DFT results

We ran LAK ΔSCF on r2SCAN geometries on a Zn atom (neighbours O at 1.90, 1.93, 1.98 and 2.00 Å; nearest metal In at 2.74 Å; 3.99 Å from the defect) at interstitial H (charge +1; as a hydroxyl; nearest metals In at 2.6 Å, In at 2.6 Å, In at 2.7 Å, Ga at 2.8 Å and Ga at 2.9 Å) in amorphous phase of In-Ga-Zn-O with 3:1:2 cation stoichiometry (remark: not checked against measurements; a learned potential made the glass; without the cell's charged background, about 0.2 eV higher per unit of positive charge) and found that its core-level Zn 2p binding-energy shift (relative to its element's mean in the defect-free film) is -0.53 eV.
When the wet chemical oxidation of the Si-Sn bond in SiGeSn (cluster model Si(OH)3-SnH3) by HO2⁻ in water (with 3 extra water molecules treated explicitly, 1 mol L⁻¹ etchant, oxidation via a multistep mechanism) is calculated with r2SCAN-D4/SMD//B3LYP-D4 (remark: this method missed its lab check), the Gibbs energy barrier at 25 °C (largest rise from the reactants or any minimum reached first) is 38.6 kJ/mol and the log10 of the Eyring rate per bond in s⁻¹ (25 °C, 1 mol/L of etchant) is 6.0.
We ran ωB97X-D3(BJ) on gaseous ZrCl2⁻ (doublet, anion of: zirconium dichloride) and found that its harmonic wavenumber (mode 1 of 4 in ascending order) is 41 cm-1, its harmonic wavenumber (mode 2 of 4 in ascending order) is 42 cm-1, its harmonic wavenumber (mode 3 of 4 in ascending order) is 303 cm-1 and its harmonic wavenumber (mode 4 of 4 in ascending order) is 353 cm-1.
We ran DFT-r2SCAN on a Zn atom (bonded to 5 O; 3.68 Å from the defect) at interstitial H (charge +1; as a hydroxyl; nearest metals Ga at 2.4 Å, In at 2.6 Å, In at 2.6 Å, In at 2.9 Å and Ga at 3.2 Å) in amorphous In-Ga-Zn oxide (In:Ga:Zn = 4:1:1) (remark: not checked against measurements; a learned potential made the glass; without the cell's charged background, about 0.2 eV higher per unit of positive charge; with the core hole its sign may differ) and found that its initial-state Zn 1s binding-energy shift (relative to its element's mean in the defect-free film) is -0.12 eV and its initial-state Zn 1s binding-energy shift (relative to the same atom without the defect) is 0.00 eV.
We ran LAK on r2SCAN geometries on an O atom (bonded to 2 Ga and 2 Zn; 3.59 Å from the defect) at an O vacancy (charge 0; the missing O was bonded to 2 In and 1 Ga; nearest metals In at 1.6 Å, Ga at 1.9 Å, In at 2.0 Å, Ga at 3.2 Å and Ga at 3.2 Å) in amorphous phase of In-Ga-Zn-O with 1:3:2 cation stoichiometry (remark: such values missed their lab check; a learned potential made the glass) and found that its quadrupole coupling C_Q of ¹⁷O is -2.04 MHz.
We ran scalar-relativistic ωB97M-V on a neutral Co atom interacting with a neutral Xe atom in vacuum (lowest electronic state found, relative to the separated-atom limit) (remark: not checked against measurements) and found that its interaction energy (2.2 Å apart) is 1.425 eV, its interaction energy (2.4 Å apart) is 0.840 eV, its interaction energy (2.6 Å apart) is 0.580 eV and its interaction energy (2.8 Å apart) is 0.474 eV.
We ran RPBE//rev-vdW-DF2 on the reaction chain-C6* → CCCC* + C2* on Al-terminated Al3Ti(110) (chain-C6: a chain of bare carbon atoms) (remark: not checked against measurements) and found that its reaction energy (each species adsorbed separately) is 0.48 eV.
We ran HSE06+rVV10 on r2SCAN+rVV10 geometries on Ca on pristine free-standing 1L h-BN (single atom) (remark: the same calculation in r2SCAN+rVV10 missed its lab check) and found that its binding energy (at its deepest site, against the free atom, positive if bound) is 0.22 eV and its energy relative to the free atom (at the transition state for passing through) is 8.11 eV.